DFT results

| crystal | symmetry | case | functional | remark | result | expt. |
|---|---|---|---|---|---|---|
| wurtzite GaP | P63mc | (11-20) surface, 9.6 Å film | rSCAN | doubtful: it includes the strain energy of another functional's geometry | γ_surf 0.80 J m-2 | GaP (F-43m): surface energy 2.6 J/m² (single crystal, (100) face, indentation bend fracture) |
| TiVO4 | Cmmm | - | GGA-PBE | - | a-axis lattice constant 6.516 Å; lattice constant b 6.576 Å; length of lattice vector c 2.903 Å; theoretical density 4.346 g/cm^3; average nearest-neighbor distance ⟨dNN⟩ 1.935 Å; shortest interatomic distance 1.926 Å | - |
| Hf3WO8 | P1 | - | SevenNet-0 (machine-learned potential) | - | Debye temperature from elastic constants 377.6 K | - |
| ZnMgO2 | P3m1, No. 156 | substitutional Sb impurity at the Mg site (SbMg) (site 1 of 2), 1 in 8 | GGA-PBE | - | a-axis lattice constant 3.347 Å; length of lattice vector c 10.53 Å; doped-site bond distance d_avg, averaged over the 4 nearest neighbours 2.184 Å; relative change in volume per atom 3.947 % | - |
| HgCd2STe2(010) | Imm2, No. 44 | 6.7 Å film | r²SCAN | - | γ_surf 0.26 J m-2 | - |
| GaCu2Sr(11-20) | R-3m, No. 166 | 8.4 Å film | PBE+D4 | - | electronic density of states near the Fermi level (within about 0.2 eV) 0.666 states/eV per atom | - |
| GaB5N5P | P3m1, No. 156 | neutral B vacancy (VB) (site 1 of 5), 48-atom cell | GFN1-xTB (tight binding) | doubtful: it relaxed to a cell whose proportions differ from the given one's by over 8% | electronic density of states near the Fermi level (within about 0.4 eV) 0.326 states/eV per atom | - |
| NdMn6Ge6 | P6/mmm | - | GGA-PBE | - | ΔEf -0.28 eV/atom | - |
| AlN | R-3m | neutral Al vacancy, under +0.8% of biaxial strain in the (111) plane, 32-atom cell | GGA-PBEsol | - | average outward displacement of the defect's nearest neighbors 0.090 Å; maximum host-atom displacement 0.090 Å | - |
| VNb2TaO8 | P-1, No. 2 | - | WC | - | net spin moment 0.27 μ_B/atom | - |
| ZnHgBeTe3(010) | Cm, No. 8 | 8.5 Å film | GGA-PBEsol | - | theoretical minimum direct energy gap 1.565 eV | - |
| Mn2CsP2(101) | I4/mmm, No. 139 | 7.4 Å film | GGA-PBE | - | electronic density of states near the Fermi level (within about 0.2 eV) 0.438 states/eV per atom; spin polarization near the Fermi level -52.08 %; largest atomic spin magnetic moment 2.917 Bohr magnetons | - |
| SnHfS4(110) | Imma, No. 74 | 7.8 Å film | r²SCAN | - | theoretical electronic band gap 1.20 eV | - |
| silver diphosphide(001) | P21/c, No. 14 | 7.2 Å film | r2SCAN+D4 | doubtful: it includes the strain energy of another functional's geometry | γ_surf 1.23 J m-2 | - |
| ZnCdTe2 | - | (110) thin film, about 9 Å thick, with Se for the outermost Te | GGA-PBEsol | - | IP 5.47 eV | - |
| TiHfN2 | P4/mmm, No. 123 | substitutional Cl impurity at the N site (ClN) (next to 4 Hf and 2 Ti), under +2% of biaxial strain in the (001) plane, 1 in 16 | GGA-PBE | doubtful: it includes the strain energy of another functional's geometry | ΔE_sub 5.09 eV | - |